PBE run on CdHgTe2 (space group P3m1) finished: mass density = 6.442 g/cm³, average nearest-neighbor distance = 2.873 Å, a = 4.690 Å, c = 7.688 Å, average distance from the Hg site to its 4 nearest neighbors = 2.880 Å
PBEsol run on PbSnO3 (space group Imma) finished: mass density = 9.185 g/cm³, average nearest-neighbor distance = 2.172 Å, a = 5.754 Å, lattice parameter b = 8.070 Å, c = 5.823 Å, average distance from the Pb site to its 5 nearest neighbors = 2.579 Å [lab value: PbSnO3 (phase not stated): density = 8.1 g/cm³]
r2SCAN run on Al7P2As5 (space group R3m) finished: mass density = 3.343 g/cm³, average nearest-neighbor distance = 2.419 Å, a = 3.974 Å, c = 68.15 Å, average distance from the Al site to its 4 nearest neighbors = 2.434 Å
PBE run on Fe2Mn3 (space group I4/mmm) (remark: not the ground state) finished: mass density = 8.258 g/cm³, average nearest-neighbor distance = 2.419 Å, a = 2.810 Å, c = 14.08 Å, average distance from the Mn site to its first coordination shell = 2.559 Å
PBEsol run on Ge5Sn (space group P2/m) finished: mass density = 5.378 g/cm³, average nearest-neighbor distance = 2.495 Å, a = 7.152 Å, lattice parameter b = 4.123 Å, c = 10.09 Å, angle β between the conventional lattice vectors a and c = 90.04 degrees
PBEsol run on Mg3CdO4 (space group Pm-3m), (110)-plane biaxial strain: +1% finished: mass density = 4.810 g/cm³, average nearest-neighbor distance = 2.202 Å, minimum first-shell distance around O = 2.202 Å, longest O–neighbour distance in the first coordination sphere = 2.220 Å, lattice strain perpendicular to the (110) planes = -0.635 %
rev-vdW-DF2 run on WNbS4 (space group P-6m2) finished: mass density = 6.035 g/cm³, average nearest-neighbor distance = 2.445 Å, a = 3.244 Å, c = 12.22 Å, average distance from the Nb site to its 6 nearest neighbors = 2.459 Å
PBE+D3(BJ) run on WSTe (space group R3m) finished: mass density = 9.344 g/cm³, average nearest-neighbor distance = 2.523 Å, a = 3.324 Å, c = 19.13 Å, average distance from the W site to its 3 nearest neighbors = 2.424 Å